First-principles data

According to r2SCAN, Sc3HfN3 [I-43m] has a B$_{0}$ of 166 GPa.

At the PBEsol level, Na2NiBeGa4As3 [R3m] shows a B$_{0}$ of 52 GPa.

According to r2SCAN, orthorhombic Mo$_{2}$FeAl$_{4}$B$_{2}$ (molybdenum iron aluminum boride) [Pmmn, #59] has a B$_{0}$ of 184 GPa.

At the r²SCAN+U level, tetragonal manganese(II) molybdate [I4$_{1}$/a, #88] shows a B$_{0}$ of 105 GPa.

At the r2SCAN level, Sr4HgSi [I4mm] shows a B$_{0}$ of 24 GPa.

According to r²SCAN+rVV10, hexagonal Sc$_{2}$AsTe [P6$_{3}$/mmc, #194] has a B$_{0}$ of 83 GPa.

According to r2SCAN, Hf2TiIr3Zn3 [Cmcm] has a B$_{0}$ of 181 GPa.

At the r²SCAN+rVV10 level, monoclinic CsBiO$_{2}$ (cesium bismuth oxide) [C2/c, #15] shows a B$_{0}$ of 27 GPa.

At the r²SCAN+U level, Cs7TlNi8Cr12O48 [R3] shows a B$_{0}$ of 57 GPa.

At the r²SCAN+rVV10 level, tetragonal Ag$_{2}$CuSbTe$_{4}$ [I$\bar{4}$2m, #121] shows a B$_{0}$ of 49 GPa.

According to r2SCAN, rhombohedral Ti$_{5}$Cd$_{4}$C$_{3}$ (titanium cadmium carbide) [R$\bar{3}$m, #166] has a B$_{0}$ of 119 GPa.

According to r²SCAN+rVV10, rhombohedral Rb$_{3}$TlRe$_{4}$Se$_{10}$ (rubidium thallium rhenium selenide) [R3, #146] has a B$_{0}$ of 23 GPa.

At the r²SCAN+rVV10 level, orthorhombic Sr$_{4}$Sb$_{2}$Se [Pbam, #55] shows a B$_{0}$ of 34 GPa.

At the r²SCAN+U level, monoclinic Cu$_{2}$CdO$_{4}$ (copper cadmium oxide) [P2/c, #13] shows a B$_{0}$ of 80 GPa.

According to r2SCAN, Y6Al2CH [Fm-3m] has a B$_{0}$ of 64 GPa.

According to PBEsol, tetragonal Sr$_{2}$AgSc$_{2}$Ge$_{2}$VO$_{12}$ [I4$_{1}$/acd, #142] has a B$_{0}$ of 113 GPa.